First-principles data

Formula  Space group  Functional  Result
monoclinic NaPb2MnCl8  P2/m  r²SCAN+U+rVV10  mean Bader charge (Na) 0.89 e; mean Bader charge (Pb) 1.38 e; mean Bader charge (Mn) 1.55 e; mean Bader charge (Cl) -0.65 e
rhombohedral ScMg3In  R3m  r2SCAN meta-GGA  mean Bader charge (Sc) 0.92 e; mean Bader charge (Mg) 0.53 e; mean Bader charge (In) -2.50 e
monoclinic K2Y2TeS6  C2/m  r²SCAN+rVV10  mean Bader charge (K) 0.82 e; mean Bader charge (Y) 2.02 e; mean Bader charge (Te) 1.32 e; mean Bader charge (S) -1.17 e
monoclinic Tl3ScS3  P2_1/m  r²SCAN+rVV10  mean Bader charge (Tl) 0.53 e; mean Bader charge (Sc) 1.87 e; mean Bader charge (S) -1.15 e
Rb3Tl3BaI8  R-3m  r²SCAN+rVV10  mean Bader charge (Rb) 0.82 e; mean Bader charge (Tl) 0.60 e; mean Bader charge (Ba) 1.49 e; mean Bader charge (I) -0.72 e
triclinic Pt6AuB3  P1  r2SCAN meta-GGA  mean Bader charge (Pt) -0.27 e; mean Bader charge (Au) 0.06 e; mean Bader charge (B) 0.52 e
monoclinic Ag2O(SO4)  C2/m  r2SCAN meta-GGA  mean Bader charge (Ag) 1.06 e; mean Bader charge (S) 4.04 e; mean Bader charge (O) -1.23 e
ZrTiSnC  P63mc  r2SCAN meta-GGA  mean Bader charge (Zr) 1.55 e; mean Bader charge (Ti) 1.52 e; mean Bader charge (Sn) -0.92 e; mean Bader charge (C) -2.14 e
ZrIr4Zn2Ga  P4/mmm  r2SCAN meta-GGA  mean Bader charge (Zr) 1.82 e; mean Bader charge (Ir) -0.93 e; mean Bader charge (Zn) 0.55 e; mean Bader charge (Ga) 0.83 e
triclinic Nb2V5W4  P-1  r2SCAN meta-GGA  mean Bader charge (Nb) 0.14 e; mean Bader charge (V) 0.42 e; mean Bader charge (W) -0.59 e
cubic IrPtGe  F-43m  r2SCAN meta-GGA  mean Bader charge (Ir) -0.38 e; mean Bader charge (Pt) -0.47 e; mean Bader charge (Ge) 0.86 e
monoclinic TlH2Br3  C2/c  r²SCAN+rVV10  mean Bader charge (Tl) 0.74 e; mean Bader charge (H) 0.26 e; mean Bader charge (Br) -0.42 e
orthorhombic CsRbAs  Pmma  r²SCAN+rVV10  mean Bader charge (Cs) 0.64 e; mean Bader charge (Rb) 0.69 e; mean Bader charge (As) -1.33 e
monoclinic Sn2SbCl7  C2/c  r²SCAN+rVV10  mean Bader charge (Sn) 1.30 e; mean Bader charge (Sb) 1.70 e; mean Bader charge (Cl) -0.61 e
hexagonal NaBaBi  P-62m  r²SCAN+rVV10  mean Bader charge (Na) 0.77 e; mean Bader charge (Ba) 1.23 e; mean Bader charge (Bi) -2.00 e
rhombohedral Ca2HoSbO6  R3  r2SCAN meta-GGA  mean Bader charge (Ca) 1.60 e; mean Bader charge (Ho) 2.18 e; mean Bader charge (Sb) 3.05 e; mean Bader charge (O) -1.41 e
monoclinic La3CoGe3  C2/m  r2SCAN meta-GGA  mean Bader charge (La) 1.29 e; mean Bader charge (Co) -0.31 e; mean Bader charge (Ge) -1.18 e
monoclinic LaY2ScTe4  P2/m  r²SCAN+rVV10  mean Bader charge (La) 1.44 e; mean Bader charge (Y) 1.64 e; mean Bader charge (Sc) 1.50 e; mean Bader charge (Te) -1.56 e
rhombohedral Nb2Mn3Ni  R-3m  r2SCAN meta-GGA  mean Bader charge (Nb) 0.70 e; mean Bader charge (Mn) -0.15 e; mean Bader charge (Ni) -0.94 e
L12 Pu3Ga  -  r2SCAN meta-GGA  mean Bader charge (Pu) 0.42 e; mean Bader charge (Ga) -1.27 e
trigonal SrMnAsO6  P312  r²SCAN+U  mean Bader charge (Sr) 1.71 e; mean Bader charge (Mn) 2.04 e; mean Bader charge (As) 2.89 e; mean Bader charge (O) -1.11 e
tetragonal CaHfRh2  P4/mmm  r2SCAN meta-GGA  mean Bader charge (Ca) 1.28 e; mean Bader charge (Hf) 1.68 e; mean Bader charge (Rh) -1.48 e
C10H8I2N2O2Pb  C2/c  r²SCAN+rVV10  mean Bader charge (N) -0.71 e; mean Bader charge (H) 0.11 e; mean Bader charge (Pb) 1.20 e; mean Bader charge (C) 0.19 e; mean Bader charge (O) -0.67 e; mean Bader charge (I) -0.61 e
SnSbAs  Imm2  r²SCAN+rVV10  mean Bader charge (Sn) 0.57 e; mean Bader charge (Sb) 0.05 e; mean Bader charge (As) -0.62 e